Simulation summary

At the the study of adsorption in HSE06+D4 (starting from r²SCAN's structures) level, the hexagonal HfRuP (11-21) surface shows an adsorption energy of H by HSE06+D4 of -1.24 eV.

According to the study of adsorption in HSE06+D4 (starting from r²SCAN's structures), the Sc2MoO6 (110) surface [P4_2/mnm] has an adsorption energy of H by HSE06+D4 of -0.57 eV.

According to the study of adsorption in HSE06+D4 (starting from r²SCAN's structures), the (31-2) surface of Ag3AuCd [Cm] (remark: on one of two sides that nearly tie) has an adsorption energy of H by HSE06+D4 of 0.02 eV, an adsorption energy of Cl by HSE06+D4 of -0.99 eV and an adsorption energy of H less that of Cl by HSE06+D4 of 1.01 eV.

At the the study of adsorption in HSE06+D4 (starting from r²SCAN's structures) level, the ThHfN2 (10-14) surface [R-3m] shows an adsorption energy of H by HSE06+D4 of -0.79 eV, an adsorption energy of S by HSE06+D4 of -2.45 eV and an adsorption energy of H less that of S by HSE06+D4 of 1.66 eV.

At the the study of adsorption in HSE06+D4 (starting from r²SCAN's structures) level, the TiVN (001) surface [P4/nmm] shows an adsorption energy of H by HSE06+D4 of 0.22 eV, an adsorption energy of OH by HSE06+D4 of -0.50 eV and an adsorption energy of H less that of OH by HSE06+D4 of 0.73 eV.

At the the study of adsorption in HSE06+D4 (starting from r²SCAN's structures) level, the HfZr3O (100) surface [Pm-3m] shows an adsorption energy of H by HSE06+D4 of -1.02 eV.

According to the study of adsorption in HSE06+D4 (starting from r²SCAN's structures), the pyroxene CaZnGe2O6 (110) surface (slab: large) has an adsorption energy of H by HSE06+D4 of 0.664 eV.

At the the study of adsorption in HSE06+D4 (starting from r²SCAN's structures) level, the (010) surface of HfZr5N5 [C2/m] shows an adsorption energy of H by HSE06+D4 of -0.82 eV.